DFT results

crystal & space group & case & functional & remark & log10 of the equilibrium concentration of dissolved F in atoms per host atom at 100 °C & log10 of the equilibrium concentration of dissolved F in atoms per host atom at 400 °C & log10 of the equilibrium concentration of dissolved F in atoms per host atom at 800 °C \\
\hline
ruthenium monosilicide & Pm$\bar{3}$m & interstitial fluorine, p(HF) = p(H$_{2}$) = 1 bar, assuming no compound formation & RPBE on rescaled r2SCAN geometries & not checked against measurements & -76.2 & -44.2 & -29.3 \\
wolfram & Im$\bar{3}$m & interstitial fluorine, at 1 bar F$_{2}$, assuming no compound formation & r2SCAN+rVV10 on rescaled r2SCAN geometries & not checked against measurements & -42.9 & -25.6 & -17.5 \\
platinum & Fm$\bar{3}$m & bound vacancy–fluorine pair, equilibrium vacancies, 1 bar F$_{2}$, compound formation excluded & PBEsol on rescaled r2SCAN geometries & not checked against measurements; run without spin, though r2SCAN would give the crystal moments & -11.7 & -7.9 & -6.0 \\
tantalum disilicide & P6$_{2}$22 & interstitial fluorine, p(HF) = p(H$_{2}$) = 1 bar, assuming no compound formation & r2SCAN+rVV10 on rescaled r2SCAN geometries & not checked against measurements & -53.6 & -31.8 & -21.5 \\